Bi₂TlO₄F (space group C2/m) was studied in PBEsol, where its lowest q = 0 optical phonon frequency ν_opt (minus sign if imaginary) equals 51.19 cm-1, its average electronic part of the relative permittivity equals 6.701 and its orientationally averaged refractive index in the long-wavelength limit equals 2.589.
Within PBEsol, Mg₂Nb₂O₇ (space group C2/m) is found to have a lowest q = 0 optical phonon frequency ν_opt (minus sign if imaginary) of 31.91 cm-1, an average electronic part of the relative permittivity of 3.750 and an orientationally averaged refractive index in the long-wavelength limit of 1.937.
TaSe₂ (space group R3̄m) (uniaxial strain ε = -1.5% along [112̄0]) was studied in r²SCAN+D3(BJ), where its lowest q = 0 optical phonon frequency ν_opt (minus sign if imaginary) equals 152.1 cm-1.
Within PBEsol, NbFePt₂ (space group P4/mmm) (lattice parameters set to NbZnPt₂ values) is found to have a lowest q = 0 optical phonon frequency ν_opt (minus sign if imaginary) of 74.49 cm-1.
InGa₃P₃Sb (space group R3m) ((0001) in-plane biaxial strain of +0.5%) was studied in r²SCAN, where its lowest q = 0 optical phonon frequency ν_opt (minus sign if imaginary) equals 45.85 cm-1.
Within PBE0, In₃Al₂P₃As₂ (space group R3m) is found to have a lowest q = 0 optical phonon frequency ν_opt (minus sign if imaginary) of 40.86 cm-1.
Sc₂CdIn (space group Fm3̄m) was studied in HISS, where its lowest q = 0 optical phonon frequency ν_opt (minus sign if imaginary) equals 121.3 cm-1.
CsTlK₂I₄ (space group P2/m) was studied in SevenNet-l3i5 (machine-learned potential), where its lowest q = 0 optical phonon frequency ν_opt (minus sign if imaginary) equals 12.72 cm-1.